DFT results

formula, symmetry, case, method, result
ZrTi2AgN, P4/mmm, uniaxial strain ε = +1% along [110], DFT-PBEsol, frequency of the lowest Γ-point optical mode (negative values denote imaginary frequencies) 119.2 cm-1
CuGaCl4, I-4, ε_biax = -2% in the (001) plane, DFT-r2SCAN, frequency of the lowest Γ-point optical mode (negative values denote imaginary frequencies) 59.56 cm-1; one-third of the trace of the high-frequency dielectric tensor 3.193; isotropically averaged refractive index n(λ → ∞) 1.787; optical birefringence (extraordinary minus ordinary) 0.078
CaNi2InZn2, P-3m1, -, DFT-PBEsol, frequency of the lowest Γ-point optical mode (negative values denote imaginary frequencies) 95.89 cm-1
TiTa2W, P4/mmm, -, DFT-PBEsol, frequency of the lowest Γ-point optical mode (negative values denote imaginary frequencies) 91.77 cm-1
TiMo2Si2C5, R3m, ε_biax = -2% in the (0001) plane, DFT-r2SCAN, frequency of the lowest Γ-point optical mode (negative values denote imaginary frequencies) 42.85 cm-1
Pt5Cu, P-62m, -, PET-OMat-S (machine-learned potential), frequency of the lowest Γ-point optical mode (negative values denote imaginary frequencies) 50.21 cm-1
Sc3MgIn2, P4/mmm, -, DFT-HSE06, frequency of the lowest Γ-point optical mode (negative values denote imaginary frequencies) 79.53 cm-1
BaSrBiVO6, R3, using the BaSrBiSbO6 cell parameters, DFT-PBEsol, frequency of the lowest Γ-point optical mode (negative values denote imaginary frequencies) 90.78 cm-1
Sr3AlIn2, P4/mmm, -, DFT-PBEsol, frequency of the lowest Γ-point optical mode (negative values denote imaginary frequencies) 62.08 cm-1
FeCo5, P-62m, -, MEAM (force field), frequency of the lowest Γ-point optical mode (negative values denote imaginary frequencies) 151.8 cm-1
half-Heusler HfPtGe, F-43m, at 15 GPa, DFT-r2SCAN, frequency of the lowest Γ-point optical mode (negative values denote imaginary frequencies) 198.7 cm-1; orientation-averaged phonon thermal conductivity at 300 K 27.65 W m⁻¹ K⁻¹; isotropic average of the lattice thermal conductivity tensor at 300 K in the absence of isotopic disorder 28.46 W m⁻¹ K⁻¹
ZrGa2, P6/mmm, +1.5% shear deformation between [0001] and [11-20], MACE-MPA-0 (machine-learned potential), frequency of the lowest Γ-point optical mode (negative values denote imaginary frequencies) -27.77 cm-1